Calculated properties

amorphous MoO3 with 4.1 OH per nm² (a model of molybdenum's native oxide), carrying the product of O-H* + Ru(tmm)(CO)3 → O-Ru(CO)3(tmm·H)*, H2 adsorbed, cell footprint 1.46 nm²
functional: r2SCAN+rVV10
remark: one patch of a glass that a learned potential made
change in the cell's dipole moment on adsorption (positive if its positive end points outward): 0.03 e Å
zero-point correction to the adsorption energy: 0.05 eV
harmonic entropy of adsorption (250 °C, 1 bar): -67 J/(mol K)

NH2/NH-terminated amorphous Si3N4 (4.3 NH2/nm², 4.3 NH/nm²), tricarbonyl(trimethylenemethane)ruthenium adsorbed on a full inhibitor layer of pinacolborane (bound by HBpin + H* → BC6H12O2* + H2; 1.7 per nm²), less one molecule per cell,, 1.16 nm² supercell, gas pressure 10 Pa
functional: transition-state theory on ωB97M-V//r2SCAN+rVV10
remark: not checked against measurements; one patch of a glass that a learned potential made; the slab has a lower form; with estimated vibrations
log10 of the equilibrium fractional coverage by the intact molecule, ignoring reactions (250 °C): -5.9

amorphous SiO2 surface with an OH density of 4.1 nm⁻², reaction [C6H5O]* + HfCl4 → Cl* + [C6H5O]HfCl3 at a full inhibitor layer of phenol (bound by phenol + OH* → C6H5O* + H2O; 4.1 per nm²), 1.45 nm² supercell, gas pressure 10 Pa
functional: transition-state theory on r2SCAN+rVV10
remark: not checked against measurements; one patch of a glass that a learned potential made; the slab has a lower form; with estimated vibrations
log10 of the net rate per site in s⁻¹, ignoring competing reactions (150 °C): -22.4
log10 of the net rate per site in s⁻¹, ignoring competing reactions (250 °C): -18.3
log10 of the net rate per site in s⁻¹, ignoring competing reactions (350 °C): -15.5

Mo(110), with half a layer of O in threefold hollows (2×1), reaction MoO2Cl2 → MoO2Cl* + Cl* at a full inhibitor layer of aniline (bound by aniline → C6H6N* + ½ H2; 3.9 per nm²), 1.82 nm² cell, gas at 10 Pa
functional: transition-state theory on r2SCAN+rVV10
remark: not checked against measurements; from a constrained structure, not a true saddle; the inhibitors move aside, over an unknown barrier; the product can fall back, so it assumes a further step that takes 1 s; the top may be a constrained point on the way into the layer; with estimated vibrations
log10 of the net rate per site in s⁻¹, ignoring competing reactions (250 °C): -15.4
log10 of the net rate per site in s⁻¹, ignoring competing reactions (400 °C): -15.3
log10 of the net rate per site in s⁻¹, ignoring competing reactions (550 °C): -15.1

TiN(100) (clean surface), reaction Mo(CO)6 → Mo(CO)5* + CO* at a full inhibitor layer of 1-hexyne (bound by BuCCH → C6H9* + ½ H2; 5.6 per nm²), less one molecule per cell,, 1.78 nm² supercell, gas pressure 10 Pa
functional: transition-state theory on r2SCAN+rVV10
remark: not checked against measurements; from a constrained structure, not a true saddle; the product can fall back, so it assumes a further step that takes 1 s; with estimated vibrations
log10 of the net rate per site in s⁻¹, ignoring competing reactions (150 °C): -16.7
log10 of the net rate per site in s⁻¹, ignoring competing reactions (250 °C): -16.6
log10 of the net rate per site in s⁻¹, ignoring competing reactions (350 °C): -16.4

bare W(110), reaction [C4H9S]* + SiH3(NiPr2) → NiPr2* + [C4H9S]SiH3 (SiH3(NiPr2) = (diisopropylamino)silane) at a full inhibitor layer of butanethiol (bound by BuSH → C4H9S* + ½ H2; 6.1 per nm²), less one molecule per cell,, 1.48 nm² cell
functional: optB88-vdW//r2SCAN+rVV10
remark: not checked against measurements; from a constrained structure, not a true saddle; the reference layer relaxed to a lower form
transition-state energy (relative to the separated reactants): 2.64 eV
activation barrier (from the adsorbed state): 3.33 eV

amorphous HfO2 surface with an OH density of 6.7 nm⁻², tetrakis(dimethylamido)hafnium adsorbed on a full inhibitor layer of octylphosphonic acid (bound by OctPO3H2 + OH* → PC8H17O3* + H* + H2O; 5.0 per nm²), less one molecule per cell,, 1.19 nm² supercell, gas pressure 10 Pa
functional: transition-state theory on HSE06-D3(BJ)//r2SCAN+rVV10
remark: not checked against measurements; one patch of a glass that a learned potential made; the reference layer relaxed to a lower form; with estimated vibrations
log10 of the equilibrium fractional coverage by the intact molecule, ignoring reactions (250 °C): -8.8

bare copper(111), reaction [C4H10Si]H* + Ru(EtCp)2 → [C4H10Si]Ru(EtCp)* + EtCpH (Ru(EtCp)2 = bis(ethylcyclopentadienyl)ruthenium) at a full inhibitor layer of butylsilane (bound by SiH3(nBu) → SiC4H11* + ½ H2; 6.1 per nm²), less one molecule per cell,, 1.48 nm² supercell, gas pressure 10 Pa
functional: transition-state theory on optB88-vdW//r2SCAN+rVV10
remark: not checked against measurements; from a constrained structure, not a true saddle; its electronic state is in doubt; with estimated vibrations
log10 of the rate constant of the reaction from the adsorbed state in s⁻¹ (250 °C): -43.9

Si0.5Ge0.5(100) with Si-OH and Ge-H on every dimer, zigzagging between the two sides of the row, reaction Ge-H* + MoO2Cl2 → Ge-(MoO2Cl2·H)*, cell footprint 1.22 nm²
functional: rev-vdW-DF2//r2SCAN+rVV10
remark: r2SCAN+rVV10 missed its lab check on barriers; a lower, reacted state exists; one random arrangement of the alloy
activation barrier (from the adsorbed state): 0.66 eV

amorphous Si2N2O with 1.7 NH2, 3.4 OH and 3.4 NH per nm², reaction Ru(PhEt)(Et-chd) → Ru(PhEt)* + Et-chd (Ru(PhEt)(Et-chd) = (1-ethyl-1,4-cyclohexadiene)(ethylbenzene)ruthenium), 1.18 nm² cell, gas at 10 Pa
functional: transition-state theory on rev-vdW-DF2//r2SCAN+rVV10
remark: this method missed its lab check on sticking probabilities; a lower path may exist; an upper limit; from a constrained structure, not a true saddle; its edge-sharing tetrahedra may be unusually reactive; one patch of a glass that a learned potential made; the slab has a lower form; with estimated vibrations
log10 of the rate constant of the reaction from the adsorbed state in s⁻¹ (250 °C): -13.2

hydroxylated monoclinic ZrO2(-111), with 4.5 bridging OH per nm², carrying the product of O-H* + MoCp2H2 → O-MoH2(C5H5)* + CpH, reaction MoH2(C5H5)* + H2 → MoH3* + CpH, 1.33 nm² supercell, gas pressure 10 Pa
functional: transition-state theory on rev-vdW-DF2//r2SCAN+rVV10
remark: not checked against measurements; the saddle covers only part of the step
log10 of the net rate per site in s⁻¹, ignoring competing reactions (150 °C): -12.6
log10 of the net rate per site in s⁻¹, ignoring competing reactions (250 °C): -8.8
log10 of the net rate per site in s⁻¹, ignoring competing reactions (350 °C): -6.2
log10 of the net rate per site in s⁻¹, ignoring competing reactions (450 °C): -4.4

bare Ru(0001), RuO4 adsorbed on a full inhibitor layer of 1-octanethiol (bound by OctSH → C8H17S* + ½ H2; 5.7 per nm²), 1.57 nm² cell
functional: transition-state theory on r2SCAN+rVV10
remark: not checked against measurements; it binds more strongly between the inhibitors; the adsorbed precursor is ionized, so this holds only at about one per cell; with estimated vibrations
Arrhenius activation energy of molecular desorption (250 °C): 0.67 eV
log10 of the prefactor of molecular desorption in s⁻¹ (250 °C): 15.4
log10 of the rate constant of molecular desorption in s⁻¹ (150 °C): 7.4
log10 of the rate constant of molecular desorption in s⁻¹ (250 °C): 9.0
log10 of the rate constant of molecular desorption in s⁻¹ (350 °C): 10.0

model ruthenium native oxide, disordered RuO2 on Ru(0001), OH density 3.8 per nm², reaction C2H3O2* + H2 → AcOH + H* at a full inhibitor layer of acetic acid (bound by AcOH + OH* → C2H3O2* + H2O; 3.8 per nm²), cell footprint 1.57 nm²
functional: RPBE//r2SCAN+rVV10
remark: r2SCAN+rVV10 missed its lab check on layers' densities and losses; its electronic state is in doubt; one patch of a glass that a learned potential made
activation barrier (from the adsorbed state): 0.77 eV
transition-state energy (relative to the separated reactants): 1.04 eV
reaction energy (from the separated reactants to the adsorbed products): 1.01 eV
reaction energy (from the separated reactants to the separated products): 0.31 eV
desorption energy of the gaseous product: -0.70 eV

Mo(110), with half a layer of O in threefold hollows (2×1) versus methylated amorphous SiO2 (a model of SiOCH), with 2.8 Si-CH3 and 1.4 OH per nm², initial uptake of tricarbonyl(2,3-dimethylbutadiene)ruthenium with no inhibitor, precursor pressure at the surface 10 Pa
functional: transition-state theory on rev-vdW-DF2//r2SCAN+rVV10 (no better than guessing on published processes)
remark: this method missed its lab check on sticking probabilities; first steps on ideal surfaces, not a film's selectivity; one patch of a glass that a learned potential made; the limits are for a further step that takes 1 s or no time; the slab may have a lower form; this approach missed its lab check on selectivity; uptake on O-covered Mo may be too high; uptake on SiOCH may be too low
lower limit of log10 of the uptake rate on O-covered Mo over that on SiOCH (350 °C): 6.1

hydroxylated hexagonal La2O3(0001), with 10.0 OH per nm², bis(ethylcyclopentadienyl)ruthenium adsorbed on a full inhibitor layer of butanethiol (bound by BuSH + OH* → C4H9S* + H2O; 5.8 per nm²), 1.20 nm² cell, gas at 10 Pa
functional: transition-state theory on HSE06-D3(BJ)//r2SCAN+rVV10
remark: not checked against measurements; crowded by its periodic images; the slab has a lower form; the surface has many forms, and lower ones may exist; with estimated vibrations
log10 of the equilibrium fractional coverage by the intact molecule, ignoring reactions (250 °C): -9.8

H/Ge(100)-(2×1) at one H per dimer atom, RuO4 adsorbed, 1.28 nm² supercell, gas pressure 10 Pa
functional: transition-state theory on r2SCAN+rVV10
remark: not checked against measurements; an electron probably moves on adsorption
log10 of the equilibrium fractional coverage by the intact molecule, ignoring reactions (250 °C): -6.2

(0001) surface of wurtzite CoO bearing 5.7 bridging OH groups per square nanometre, representing cobalt native oxide, reaction MoO2Cl2 → MoO2Cl* + Cl* at a full inhibitor layer of aniline (bound by aniline + OH* → C6H6N* + H2O; 3.6 per nm²), less one molecule per cell,, cell footprint 1.40 nm²
functional: HSE06-D3(BJ)//r2SCAN+rVV10
remark: not checked against measurements; from a constrained structure, not a true saddle; the constraint may raise the top
transition-state energy (relative to the separated reactants): -2.47 eV
activation barrier (from the adsorbed state): -0.30 eV
shift of the transition-state energy by the inhibitor (inhibited less uninhibited surface, each at its best site): 0.09 eV

Si(100)-(2×1), with one H on each dimer atom versus amorphous SiO2 with 4.1 OH per nm², initial uptake of tetraisopropoxohafnium with no inhibitor, precursor at 10 Pa
functional: transition-state theory on rev-vdW-DF2//r2SCAN+rVV10 (no better than guessing on published processes)
remark: this method missed its lab check on sticking probabilities; first steps on ideal surfaces, not a film's selectivity; one patch of a glass that a learned potential made; the slab has a lower form; this approach missed its lab check on selectivity
log10 of the uptake rate on H-terminated Si over that on SiO2 (250 °C): -10.9
log10 of the uptake rate on H-terminated Si over that on SiO2 (350 °C): -10.1

amorphous WO3 slab with a surface OH density of 4.1 per nm², modeling the native oxide on tungsten, MoO2Cl2 adsorbed on a full inhibitor layer of trimethoxy(propyl)silane (bound by Si(nPr)(OMe)3 + H* → SiC5H13O2* + CH4O; 2.0 per nm²), cell footprint 1.46 nm²
functional: r2SCAN+rVV10
remark: not checked against measurements; one patch of a glass that a learned potential made
molecular adsorption energy (negative if bound): -0.73 eV

NiAl(110) (clean surface), reaction Hf(MeCp)2Me(OMe) → Hf(MeCp)2Me* + OMe* (Hf(MeCp)2Me(OMe) = methoxo(methyl)bis(methylcyclopentadienyl)hafnium), 0.92 nm² supercell, gas pressure 10 Pa
functional: transition-state theory on optB88-vdW//r2SCAN+rVV10
remark: r2SCAN+rVV10 missed its lab check on sticking probabilities; a lower path may exist; crowded by its periodic images; with estimated vibrations
log10 of the rate constant of the reaction from the adsorbed state in s⁻¹ (250 °C): 0.7

amorphous TiO2 with 4.1 OH per nm², carrying the product of O-H* + Mo(NtBu)2(NMe2)2 → O-Mo(NtBu)2(NMe2)* + HNMe2, reaction Mo(NtBu)2(NMe2)* + H2 → MoH(NtBu)(NHtBu)(NMe2)* (with further changes of bonds), 1.46 nm² cell
functional: rev-vdW-DF2//r2SCAN+rVV10
remark: not checked against measurements; one patch of a glass that a learned potential made; other bonds change too; the precursor's own reaction is doubtful
activation barrier (from the adsorbed state): 0.68 eV
transition-state energy (relative to the separated reactants): 0.57 eV
reaction energy (from the separated reactants to the adsorbed products, with the surface annealed): -0.79 eV

W(110)(2×1)-O with O at θ = 0.5 in threefold hollows compared to a-SiO2 with 4.1 OH per nm², initial uptake of RuO4 with no inhibitor, precursor pressure at the surface 10 Pa
functional: transition-state theory on optB88-vdW//r2SCAN+rVV10 (no better than guessing on published processes)
remark: r2SCAN+rVV10 missed its lab check on sticking probabilities; first steps on ideal surfaces, not a film's selectivity; one patch of a glass that a learned potential made; the limits are for a further step that takes 1 s or no time; the slab has a lower form; this approach missed its lab check on selectivity; uptake on O-covered W may be too high
lower limit of log10 of the uptake rate on O-covered W over that on SiO2 (150 °C): 10.1
lower limit of log10 of the uptake rate on O-covered W over that on SiO2 (250 °C): 9.0
lower limit of log10 of the uptake rate on O-covered W over that on SiO2 (350 °C): 8.2
upper limit of log10 of the uptake rate on O-covered W over that on SiO2 (150 °C): 22.2
upper limit of log10 of the uptake rate on O-covered W over that on SiO2 (250 °C): 21.1
upper limit of log10 of the uptake rate on O-covered W over that on SiO2 (350 °C): 20.3

OH- and H-passivated Si(100)-(2×1) with one of each on every dimer and the OH groups lined up on a single side of the row, reaction O-H* + Ru(tmm)(CO)3 → O-Ru(CO)3(tmm·H)* (Ru(tmm)(CO)3 = tricarbonyl(trimethylenemethane)ruthenium) at a full inhibitor layer of (dimethylamino)trimethylsilane (bound by SiMe3(NMe2) + H* → SiC3H9* + C2H7N; 3.4 per nm²), less one molecule per cell,, 1.18 nm² supercell, gas pressure 10 Pa
functional: transition-state theory on r2SCAN+rVV10
remark: not checked against measurements; the product can fall back, so it assumes a further step that takes 1 s; with estimated vibrations
log10 of the net rate per site in s⁻¹, ignoring competing reactions (150 °C): -16.5
log10 of the net rate per site in s⁻¹, ignoring competing reactions (250 °C): -16.0
log10 of the net rate per site in s⁻¹, ignoring competing reactions (350 °C): -15.7

Co(0001), with a full layer of H in fcc hollows, reaction MoO2Cl2 → MoOCl2* + O*, 0.84 nm² cell, gas at 10 Pa
functional: transition-state theory on r2SCAN+rVV10
remark: this method missed its lab check on sticking probabilities; another reaction may be faster; from a constrained structure, not a true saddle; with estimated vibrations
log10 of the prefactor of the reaction from the adsorbed state in s⁻¹ (250 °C): 13.0
log10 of the rate constant of the reaction from the adsorbed state in s⁻¹ (250 °C): -8.3